Formula	Case	Functional	Remark	out-of-plane electric field Ez inside the film (negative if antiparallel to P) [MV/cm]
a shorted capacitor of polar (Pca21) Hf0.5Zr0.5O2 (001) between W(110) electrodes	8 cation planes thick, ordered alloy, bcc W strained to fit the film, abrupt single-domain model, polarization counted from cubic fluorite, with Ta in place of all the outermost cations and 1/2 O added for each outermost cation at its top interface, polarized toward the top interface	TASK on r2SCAN+rVV10 geometries	not checked against measurements	-2.0
slab of Pca2_1 ZrO2(001) in contact on both sides with the Ni face of short-circuited NiSi2(001) electrodes	8 cation layers thick, fluorite-type NiSi2 strained to match the film, abrupt interfaces, single domain, polarization relative to cubic fluorite	r2SCAN+rVV10	not checked against measurements; the electrode is strained by up to 5.8%	0.8
Rh(110)/w-AlN(0001)/Rh(110) capacitor in short circuit	8 cation planes in the film, lattice mismatch taken up by straining the fcc rhodium, sharp-interface monodomain model	RPBE on r2SCAN+rVV10 geometries	not checked against measurements	-5.5
metal-ferroelectric-metal stack of (001)-oriented P4mm PbTiO3 and Pt(001) electrodes at zero bias	25 cation planes thick, ending in TiO2, fcc Pt strained to fit the film, abrupt single-domain model	LDA on r2SCAN+rVV10 geometries	not checked against measurements; a band edge may be pinned at the Fermi level	-0.9
wurtzite-phase Al0.67Sc0.33N (0001) layer between two grounded Ti-terminated TiN (111) contacts	ferroelectric: 6 cation layers, single domain, ordering: zigzag minority-cation chains, electrodes: rock-salt TiN strained to the ferroelectric, interfaces: abrupt	r2SCAN+rVV10	not checked against measurements; the electrode is strained by up to 5.6%; the film is so thin that its interfaces distort its middle	11.1
ferroelectric o-phase (Pca21) Hf0.5Zr0.5O2 (111) layer between two grounded Ru (0001) contacts	film thickness 6 cation planes, ordered cation arrangement, misfit strain taken up by hcp Ru, sharp interfaces, no domain walls, P measured from cubic fluorite, N-rich upper interface (+1/2 per outermost cation), P toward the lower interface	PBEsol on r2SCAN+rVV10 geometries	not checked against measurements	-0.5
tetragonal-phase (P4mm) BaTiO3(001) with SrO-terminated SrRuO3(001) top and bottom contacts shorted together	17 cation planes thick, ending in TiO2, cubic perovskite SrRuO3 strained to fit the film, abrupt single-domain model, with Zr in place of all the outermost cations at its top interface, polarized away from the top interface	r2SCAN+rVV10	not checked against measurements; a band edge is near the Fermi level in r2SCAN+rVV10, so carriers may spill into the film	-1.9
a shorted capacitor of polar (Pca21) HfO2 (111) between Si-ended NiSi2(111) electrodes	6 cation planes thick, fluorite-type NiSi2 strained to fit the film, abrupt single-domain model, polarization counted from cubic fluorite	r2SCAN+rVV10	not checked against measurements; the electrode is strained by up to 6.5%	3.3
tetragonal-phase (P4mm) PbZr0.5Ti0.5O3(001) with MoO2-terminated SrMoO3(001) top and bottom contacts shorted together	17 cation planes thick, ending in PbO, ordered alloy, cubic perovskite SrMoO3 strained to fit the film, abrupt single-domain model	r2SCAN+rVV10	not checked against measurements; sensitive to spin; carriers spilled into the film in r2SCAN+rVV10, so barriers and fields reflect a pinned band edge, not the interface	-3.7
a shorted capacitor of wurtzite GaN (0001) between N-ended TiN(111) electrodes	8 cation planes thick, rock-salt TiN strained to fit the film, abrupt single-domain model	PBEsol on r2SCAN+rVV10 geometries	not checked against measurements; the electrode is strained by up to 6.6%; an electrode reconstructed; sensitive to the k-mesh	-0.6
shorted metal-ferroelectric-metal structure of Pca2_1 Hf0.5Zr0.5O2(001) with Ti-terminated TiN(111) as top and bottom electrodes	8 cation planes thick, ordered alloy, rock-salt TiN strained to fit the film, abrupt single-domain model, polarization counted from cubic fluorite, with 1 O removed for each outermost cation at its top interface, polarized away from the top interface	r2SCAN+rVV10	not checked against measurements; the film became distorted at an interface	-3.3
KNbO3(001) thin-film capacitor (polar tetragonal P4mm phase) with VN(001) electrodes at zero bias (short circuit)	17 cation planes thick, ending in KO, rock-salt VN strained to fit the film, abrupt single-domain model, polarity named as it started	LDA on r2SCAN+rVV10 geometries	not checked against measurements; the film lost most of its polarization as it relaxed; carriers spilled into the film in r2SCAN+rVV10, so barriers and fields reflect a pinned band edge, not the interface; rough, as the potential in the film isn't linear	-0.1